Calculated properties

Crystal	Symmetry	Method	C<sub>11</sub> [GPa]	C<sub>12</sub> [GPa]	C<sub>13</sub> [GPa]	C<sub>22</sub> [GPa]	C<sub>23</sub> [GPa]	C<sub>33</sub> [GPa]
AgSrBaGe<sub>3</sub>	Fmmm	r2SCAN	124	21.3	36.2	81.5	17.9	126
CaGe	Cmcm	r2SCAN	105	30.4	22.6	90.7	14.6	128